{"formula": "VCrRuGe", "sg": "F-43m", "xc": "DFT-r2SCAN", "colour CIELAB (L*)": 79, "colour CIELAB (a*)": 2, "colour CIELAB (b*)": -5, "colour CIELAB (C*)": 5}
{"formula": "Ni₂VP₂", "sg": "P3̄m1, trigonal", "xc": "DFT-r2SCAN", "colour CIELAB (L*)": 76, "colour CIELAB (a*)": 1, "colour CIELAB (b*)": 2, "colour CIELAB (C*)": 2}
{"formula": "ZnWTi", "sg": "P4/nmm, tetragonal", "xc": "DFT-r2SCAN", "colour CIELAB (L*)": 81, "colour CIELAB (a*)": 1, "colour CIELAB (b*)": -2, "colour CIELAB (C*)": 2}
{"formula": "SnAlPd₄La₂", "sg": "P3̄m1, trigonal", "xc": "DFT-r2SCAN", "colour CIELAB (L*)": 67, "colour CIELAB (a*)": 9, "colour CIELAB (b*)": 0.00, "colour CIELAB (C*)": 9}